Calculated properties

formula, system, functional, remark, reaction energy without zero-point or thermal corrections [eV], "free energy of reaction, ΔGr, at 200 °C and a partial pressure of 1 bar for each gas [eV]", "free energy of reaction, ΔGr, at 300 °C and a partial pressure of 1 bar for each gas [eV]", "free energy of reaction, ΔGr, at 400 °C and a partial pressure of 1 bar for each gas [eV]"
growth of solid Ti5Si3 from vapor-phase reactants (5 TiCl4 + 13 SiH3N(CH3)2 → Ti5Si3 + 13 CH3NCH2↑ + 10 SiCl2↑ + 26 H2↑), -, RPBE//rev-vdW-DF2, "this method missed its lab check, putting depositions too far uphill", 31.91, 9.10, 5.08, 1.02
the reaction Cu(acac)2(g) + Al(CH3)3(g) + 5/2 H2(g) → CuAl(s) + 2 CH3C(O)CHCCH2(g) + 3 CH4(g) + 2 H2O(g), acac: acetylacetonate, optB88-vdW//rev-vdW-DF2, "this method missed its lab check, putting depositions too far uphill", 0.51, -1.21, -1.60, -1.98
the reaction 11/3 Ni2Al3(s) + Ni(CO)4(g) → 4/3 Al2O3(s) + 25/3 NiAl(s) + 4 C(s), -, rev-vdW-DF2, "this method missed its lab check, putting depositions too far uphill", -15.42, -13.71, -13.37, -13.03
the reaction WO2Cl2(g) + 3 CH3CH(CH3)OH(g) → W(s) + 3 CH3C(CH3)O(g) + 2 HCl(g) + 2 H2O(g), -, rev-vdW-DF2, "this method missed its lab check, putting depositions too far uphill", 2.99, 0.38, -0.09, -0.55
the reaction HfCl4(g) + 3/2 (CH3)3CNH2(g) → HfN(s) + CH3C(CH2)CH3(g) + 1/2 CH3C(CH3)NH(g) + 1/4 C2H4(g) + 4 HCl(g), -, optB88-vdW//rev-vdW-DF2, "this method missed its lab check, putting depositions too far uphill", 4.36, 1.72, 1.27, 0.83
the reaction CoCp2(g) + 2 SiH3N(CH3)2(g) → CoSi2(s) + 2 CH3NCH2(g) + 5 C2H2(g) + 4 H2(g), -, RPBE//rev-vdW-DF2, "this method missed its lab check, putting depositions too far uphill", 10.25, 3.91, 2.77, 1.62
reaction 5 HfBr4(g) + 8 SiHCl3(g) + 10 H2(g) → Hf5Si4(s) + 4 SiCl4(g) + 20 HBr(g) + 8 HCl(g), -, r2SCAN+rVV10//rev-vdW-DF2, "this method missed its lab check, putting depositions too far uphill", 27.79, 22.02, 20.89, 19.78
reaction 3 Hf(N(CH3)2)4(g) + 9/2 N2H4(g) → Hf3N4(s) + 12 CH3NCH2(g) + 15/2 H2(g) + 5 NH3(g), -, RPBE//rev-vdW-DF2, "this method missed its lab check, putting depositions too far uphill", 2.29, -11.26, -13.54, -15.83